DFT results

Crystal & Space group & Case & Functional & Result \\
\hline
magnesium metasilicate & - & slab cut parallel to the (100) plane, slab thickness of about 12 Å, indexed in the ordered cell, O atoms nearest the surface replaced with Se & HSEsol & theoretical smallest direct gap 1.804 eV \\
(1 1 0) fcc calcium metal surface & Fm$\bar{3}$m & 5.8 Å thick layer & GGA-PBE & surface energy 0.53 J/m² \\
Co-Ni-Al compound CoNi$_{2}$Al$_{3}$ & P4/mmm & (1 1 0)-oriented surface, 8.0 Å thick layer & DFT-LDA & density of states within about 0.2 eV of the Fermi level 0.651 states/eV per atom \\
Zr$_{2}$SnSiO$_{8}$ & I$\bar{4}$m2 & aluminum on the silicon site ($\mathrm{Al_{Si}}$), site fraction 1/4 & GGA-PBE & net spin moment of the cell 0.995 μB; largest spin moment on one atom 0.125 μB \\